Compound & Symmetry & System & Theory & Remark & Result \\
\hline
Zr₅NbCN₅ & #123 & neutral Nb-on-Zr antisite (next to 1 C and 5 N), 48-atom supercell, elemental reference states & HSE & doubtful: it includes the strain energy of another functional's geometry & formation enthalpy 1.60 eV \\
Ag₂HgGeSTe₃ & #8 & Cl substitutional on S, on 1 of 4 sublattice sites & r²SCAN & - & theoretical largest gap near E_F 0.262 eV; theoretical energy separation between the highest filled and lowest empty states 0.000 eV \\
In₃Te₄ & #166 & Pd substitutional on In (site 1 of 2), on 1 of 12 sublattice sites & HSE & - & density of states within about 0.4 eV of the Fermi energy 0.241 states/eV per atom \\
ordered Ca₂CdAs₀.₅P₀.₅Sb & #8 & - & GGA-PBEsol & - & absorption edge at α = 10 μm⁻¹ 1.598 eV; optical reflectivity at a wavelength of 589 nm 43.93 %; refractive index at a wavelength of 589 nm 4.607; k at 589 nm 1.194; refractive index at a wavelength of 193 nm 1.091; k at 193 nm 1.848 \\
Sr₃InAlSi₂ & #44 & (0 1 0) face, t_film = 4.8 Å & HSE12s & - & density of states within about 0.2 eV of the Fermi energy 0.853 states/eV per atom \\
Pb₄Ti₂ZrSnO₁₂ & #42 & - & r²SCAN & doubtful & directionally averaged hole effective mass (harmonic mean) 0.605 m_e \\
La9Co2Sn3 & P-3m1 & neutral La vacancy (14-fold site), 28-atom cell & r²SCAN & - & density of states within about 0.4 eV of the Fermi energy 0.830 states/eV per atom \\
Sc₃ZrGa₁₂ & #123 & Cd substitutional on Sc (site 2 of 2), on 1 of 6 sublattice sites & SevenNet-l3i5 (machine-learned potential) & - & substitutional energy 2.66 eV \\
Rb₄CdP₂ & #166 & - & SCAN+rVV10 & - & electron band mass 0.28 m_e \\
CoSb2O6 & P-31m & neutral Co-on-Sb antisite, 27-atom cell & DFT-LDA & not the ground state & total spin magnetic moment of the cell 11 Bohr magnetons; maximum spin magnetic moment on a single atom 2.679 Bohr magnetons \\
BaPd8P2 & C2/m & (001) surface, 22.5 Å film & r²SCAN & - & WF 4.73 eV \\
lead sesquioxide & #148 & (11-20) face, t_film = 5.8 Å & GGA-PBEsol & - & E_vac − E_CBM 4.50 eV \\
MgAg₃ZnGa & #11 & (1 0 0) face, t_film = 14.8 Å & r²SCAN & - & mean NN distance 2.754 Å; vertical distance between the film's topmost and bottommost nuclei 13.62 Å; minimum nearest-neighbour distance 2.718 Å \\
In₂AlPAs₂ & #156 & neutral In vacancy (site 3 of 4), 48-atom supercell, elemental reference states & AM05 & doubtful: it includes the strain energy of another functional's geometry & formation enthalpy 2.94 eV \\
gallium monochloride & #12 & nanosheet, 3 monolayers & r2SCAN+D3(BJ) & - & E_vac − E_CBM 3.94 eV \\
Nb8Ni & I4/mmm & - & PET-OMat-S (machine-learned potential) & - & bulk modulus B 179 GPa \\